First-principles data

Task: estimate the DFT-PBEsol result for trigonal Sr₂Ni₃ (P3̄m1).
Answer: frequency of the lowest Γ-point optical mode (negative values denote imaginary frequencies) 49.78 1/cm

Task: estimate the DFT-HSE06 result for BaCa2AlO4F (I4/mcm).
Answer: computed direct gap Eg,dir 6.504 eV

Task: estimate the MGGAC result for KCuH3 (P63/mmc).
Answer: electronic density of states near the Fermi level (within about 0.2 eV) 0.194 states/eV per atom

Q: What does SevenNet-l3i5 (machine-learned potential) give for rhombohedral V₆AgSe₈ (R3̄) (remark: without LO-TO splitting)?
A: The maximum zone-center phonon frequency (no LO-TO splitting) is 307 1/cm.